{"formula": "Ga3NAs2", "sg": "I-4m2, #119", "case": "biaxially strained by +1% in the (001) plane", "xc": "LAK", "theoretical Eg^dir [eV]": 0.262}
{"formula": "Nb2AlSb3", "sg": "P-4m2, #115", "xc": "MACE-MPA-0 (machine-learned potential)", "ΔEf [eV/atom]": -0.26}
{"formula": "2H-SiC", "sg": "P6_3mc, #186", "case": "-1.5% strain applied along the [0001] axis", "xc": "SevenNet-0 (machine-learned potential)", "energy relative to the unstrained structure [meV atom⁻¹]": 2.719, "σ (uniaxial, tension positive) [GPa]": -5.574}
{"formula": "PtSi4C4Sn", "sg": "P3m1, #156", "case": "biaxially strained by +0.5% in the (11-20) plane", "xc": "TM", "cell volume per atom [Å3/atom]": 12.6}
{"formula": "HfZrSiGeO8", "sg": "I-4m2, #119", "xc": "r²SCAN", "hole effective mass (harmonic mean over directions) [m₀]": 2.785, "maximum zone-centre vibrational frequency of the computational cell [1/cm]": 979.6, "ΔH_mix relative to HfZrGe2O8 (I-4m2) and HfZrSi2O8 (I-4m2) [meV atom⁻¹]": 6.149}
{"formula": "Mg2Cd5Te7", "sg": "R3m, #160", "xc": "PBEsol", "Debye temperature derived from elastic moduli [K]": 164.6}
{"formula": "TiNiGe", "sg": "P-62m, #189", "xc": "r2SCAN+rVV10", "cell volume per atom [Å3/atom]": 13.6}
{"formula": "ZrMoS3Te", "sg": "P3m1, #156", "xc": "r2SCAN+D3(BJ)", "remark": "without LO-TO splitting", "highest optical phonon frequency at Γ [1/cm]": 440}
{"formula": "CsTiO6Br", "sg": "P312, #149", "xc": "LDA", "remark": "doubtful", "⟨ε∞⟩": 4.150, "long-wavelength index of refraction (isotropic average)": 2.037}
{"formula": "Cs2Sn2Br2Cl3I", "sg": "Amm2, #38", "xc": "HSE06", "cell volume per atom [Å3/atom]": 39.8}
{"formula": "Pb2Cd2S3Te", "sg": "Cm", "case": "+1.6% uniaxial strain along [010], other dimensions held", "xc": "SCAN", "theoretical Eg^dir [eV]": 1.362}
{"formula": "MnGa2In6", "sg": "P-62m, #189", "xc": "r²SCAN", "lowest Γ-point phonon frequency excluding acoustic modes (imaginary reported as negative) [1/cm]": 34.76}
{"formula": "BaSbAs", "sg": "Amm2, #38", "case": "pressurized to 4.5 GPa", "xc": "rMS-RPBEl", "remark": "doubtful", "D(E) averaged from about 0.2 eV below to about 0.2 eV above EF [states/eV per atom]": 0.283}
{"formula": "SrNi2Si2N", "sg": "I4/mmm, #139", "xc": "PBEsol+DMFT", "largest persistent d-electron local moment in the paramagnet [μB]": 0.056, "max. instantaneous d moment [μB]": 0.973, "quasiparticle mass enhancement factor m*/mb": 1.162}
{"formula": "CsPSSe2", "sg": "Immm, #71", "case": "-1.6% strain applied along the [100] axis", "xc": "r2SCAN+SOC", "energy relative to the unstrained structure [meV atom⁻¹]": 0.770, "σ (uniaxial, tension positive) [GPa]": -0.472}
{"formula": "CsNO3", "sg": "Pmmn, #59", "case": "biaxially strained by -1% in the (100) plane", "xc": "PBEsol", "theoretical Eg [eV]": 3.17}
{"formula": "MoWIrCu", "sg": "F222, #22", "xc": "r2SCAN+SOC", "cell volume per atom [Å3/atom]": 14.3}
{"formula": "RbCsPb2As2", "sg": "C2/m, #12", "xc": "r2SCAN+D3(BJ)", "theoretical Eg [eV]": 0.00}
{"formula": "Ti2Li", "sg": "I4/mmm", "case": "on the lattice of Ti2Ag", "xc": "OFR2", "D(E) averaged from about 0.2 eV below to about 0.2 eV above EF [states/eV per atom]": 0.676, "average Fermi velocity [10⁵ m/s]": 3.255}
{"formula": "Cd3Ga3Bi3SeS2", "sg": "Cm, #8", "xc": "BEEF-vdW", "ΔEf [eV/atom]": -0.31}
{"formula": "InGa4Al2As7", "sg": "R3m, #160", "xc": "PBEsol", "cell volume per atom [Å3/atom]": 23.5}
{"formula": "Ru3Si", "sg": "Fm-3m, #225", "xc": "AM05", "cell volume per atom [Å3/atom]": 13.1}
{"formula": "BaPd2", "sg": "P6/mmm, #191", "xc": "r²SCAN", "lowest Γ-point phonon frequency excluding acoustic modes (imaginary reported as negative) [1/cm]": 69.15}
{"formula": "HfSiO4", "sg": "I41/amd", "xc": "HLE16", "theoretical Eg [eV]": 5.39, "experiment": "HfSiO4 (amorphous): band gap = 6.0 eV"}